Computed values

formula, space group, method, direct-transition absorption onset at α = 1 × 10⁴ cm⁻¹ [eV], theoretical absorption onset relative to the band gap [eV], direct-transition absorption onset at α = 10 × 10⁴ cm⁻¹ [eV], direct absorption coefficient at 589 nm [per μm], limiting efficiency of a 0.5-micrometre-thick solar cell based on the direct absorption spectrum [%]
C10H14Cl2N10O, P2/c, r2SCAN+rVV10 shifted to the HSE06 gap, 4.45, 0.00, 4.46, 0.00, 0.0
ordered PbZr0.625Ti0.375O3, Pm, r2SCAN shifted to the HSE06 gap, 3.94, 0.32, 4.42, 0.00, 0.1
Cs2RbBr3, Immm, r2SCAN+rVV10 shifted to the HSE06 gap, 5.55, 0.02, 6.22, 0.00, 0.0
C10H20MnO12, P-1, r2SCAN+U+rVV10 shifted to the HSE06 gap, 4.25, 0.00, 4.62, 0.00, 0.0
NiCr2TiO6, R3, r2SCAN+U shifted to the HSE06 gap, 3.92, 0.08, 4.00, 0.00, 0.1
K5HF4, C2/m, r2SCAN shifted to the HSE06 gap, 5.89, 0.54, 6.11, 0.00, 0.0
TlBeSbCl6, P3, r2SCAN+rVV10 shifted to the HSE06 gap, 4.78, 0.04, 4.86, 0.00, 0.0
PoCl3F, C2/m, r2SCAN shifted to the HSE06 gap + SOC, 3.35, 0.09, 3.53, 0.00, 2.0